Computed values

Task: estimate the r2SCAN result for Li substituting for Ga in Hf2Cu2Ga (P4/mbm) (1 in 6).
Answer: density of states within about 0.4 eV of the Fermi level 0.597 states/eV per atom

Task: estimate the HISS result for the neutral V_Zr defect (site 3 of 3) in MoZr3Si2 (Pmc2_1, #26) (24-atom cell).
Answer: density of states within about 0.4 eV of the Fermi level 0.553 states/eV per atom

Q: What does PBEsol give for a neutral Sr vacancy in Sr2Pt4Ga3Bi (C222) (30-atom cell)?
A: The density of states within about 0.4 eV of the Fermi level is 0.466 states/eV per atom.

Task: estimate the r2SCAN+SOC result for SnSc4Se2S (Imma, #74).
Answer: density of states within about 0.4 eV of the Fermi level 0.445 states/eV per atom

Q: What does HSE06 give for MoReS3Te (Pm)?
A: The density of states within about 0.4 eV of the Fermi level is 0.311 states/eV per atom.

Task: estimate the optPBE-vdW result for ScPt2Ga7 (I4/mmm).
Answer: density of states within about 0.4 eV of the Fermi level 0.282 states/eV per atom

Q: What does LAK give for the Nb_Al defect in hcp Al (P6_3/mmc, #194) (5.56% Nb) (remark: doubtful: the k-mesh, or the interpolation on it, may be too coarse)?
A: The density of states within about 0.4 eV of the Fermi level is 0.389 states/eV per atom.

Task: estimate the r2SCAN result for the neutral Ti_Zr defect (site 1 of 2) in ordered Zr0.8Ti0.2C (R-3m, #166) (30-atom cell).
Answer: density of states within about 0.4 eV of the Fermi level 0.146 states/eV per atom

Q: What does r2SCAN-L give for the neutral V_Pd defect in PdZr2Sb3 (P-4m2, #115) (24-atom cell)?
A: The density of states within about 0.4 eV of the Fermi level is 0.509 states/eV per atom.

Q: What does r2SCAN give for the Sn_V defect in CV2 (P-3m1, #164) (5.56% Sn) (remark: doubtful: the average over energy may be far from the value at the Fermi level itself, and can even change the other way)?
A: The density of states within about 0.4 eV of the Fermi level is 0.521 states/eV per atom.

Q: What does HSE03 give for GaSrSi (I4_1md, #109)?
A: The density of states within about 0.4 eV of the Fermi level is 0.368 states/eV per atom.

Q: What does MS2 give for TiBr2I (Ama2, #40)?
A: The density of states within about 0.4 eV of the Fermi level is 0.809 states/eV per atom and the largest spin moment on one atom is 0.167 μB.

Q: What does rev-vdW-DF2 give for the neutral Vac_V defect (site 3 of 3) in V5TaC6 (C2/m, #12) (36-atom cell)?
A: The density of states within about 0.4 eV of the Fermi level is 0.479 states/eV per atom.

Q: What does PBEsol give for V2ZrGe2 (P4/mbm, #127)?
A: The density of states within about 0.4 eV of the Fermi level is 0.720 states/eV per atom.

Task: estimate the rVV10 result for the Co_Pd defect in InPdTi6 (Pm-3, #200) (1 in 4).
Answer: density of states within about 0.4 eV of the Fermi level 1.405 states/eV per atom

Q: What does PBEsol give for GaNiRu2Sc4 (R-3m, #166)?
A: The density of states within about 0.4 eV of the Fermi level is 0.538 states/eV per atom.

Q: What does HSE06 give for a neutral W vacancy (next to 4 Ti and 4 W) in TiTaW2 (P-3m1) (36-atom cell)?
A: The density of states within about 0.4 eV of the Fermi level is 0.836 states/eV per atom.

Q: What does r2SCAN give for a neutral Ni vacancy (next to 1 Cu and 11 Ni) in Ni8Cu (I4/mmm) (27-atom cell)?
A: The density of states within about 0.4 eV of the Fermi level is 1.123 states/eV per atom, the spin polarisation near the Fermi level is -73.21 %, the net spin moment of the cell is 16.77 μB and the largest spin moment on one atom is 0.816 μB.

Task: estimate the SCAN+rVV10 result for the Ag_Cu defect in CuZr2P (Amm2, #38) (1 in 7).
Answer: density of states within about 0.4 eV of the Fermi level 0.582 states/eV per atom

Q: What does HSE06 give for Zr3MgN (Cmcm, #63)?
A: The density of states within about 0.4 eV of the Fermi level is 0.449 states/eV per atom.

Task: estimate the r2SCAN+SOC result for Mo2VNb (Fm-3m, #225).
Answer: density of states within about 0.4 eV of the Fermi level 0.725 states/eV per atom

Task: estimate the rev-vdW-DF2 result for the Tl_In defect (site 1 of 2) in SnInSb (R3m, #160) (1 in 8).
Answer: density of states within about 0.4 eV of the Fermi level 0.415 states/eV per atom

Task: estimate the BEEF-vdW result for a neutral Mg vacancy (14-fold site) in Mg3ZrPd4 (P4/mmm) (32-atom cell).
Answer: density of states within about 0.4 eV of the Fermi level 0.547 states/eV per atom

Q: What does r2SCAN give for Ga substituting for Zn in YRuZn2 (I4/mmm) (1 in 16)?
A: The density of states within about 0.4 eV of the Fermi level is 0.371 states/eV per atom.